Computed values

compound	system	method	remark	ΔE_seg(Lu) relative to the middle of the film, < 0 if favorable [eV per Lu]
isolated slab of 6 cation layers cleaved from bulk rutile TiO2 (P42/mnm) along the (110) plane	unpassivated slab, 2×1 in-plane supercell, 2 Lu in place of Ti and 1 missing O per 38 Å², dopants in the second cation plane	r2SCAN+rVV10	this method missed its lab check	-0.387
a free-standing (001) film of 6 cation layers cut from polar orthorhombic (Pca21) ZrO2	polar axis c, 1×2 cell, with 2 × (OH⁻ added on the positive face and H⁺ added on the negative face), doped with 2 Lu for Zr and 1 O vacancy per 53 Å² cell, dopants in the outermost cation layer at the polarization's positive face	PBEsol on r2SCAN+rVV10 geometries	the same calculation in r2SCAN+rVV10 missed its lab check; the doped film is only metastable with the dopants in the middle; includes a rearrangement of a face with the dopants in the middle	0.055
m-Hf0.5Zr0.5O2 (001) slab in vacuum (P21/c, 6 cation layers)	Hf/Zr alternating planes, 2×1 cell, bare surfaces, 2 Lu_Hf and 1 V_O per 53 Å² cell, dopants in the surface cation layer of the face whose vacuum level was lower before doping	one-shot HSE06 on r2SCAN+rVV10 orbitals and geometries	the same calculation in r2SCAN+rVV10 missed its lab check	-0.570
a free-standing (100) film of 6 cation layers cut from polar orthorhombic (Pca21) HfO2	polar axis c, 1×2 cell, bare, doped with 2 Lu for Hf and 1 O vacancy per 51 Å² cell, dopants in the outermost cation layer	LDA on r2SCAN+rVV10 geometries	the same calculation in r2SCAN+rVV10 missed its lab check; the doped film is only metastable; the doped film is only metastable with the dopants in the middle; includes a rearrangement of a face with the dopants in the middle	-0.496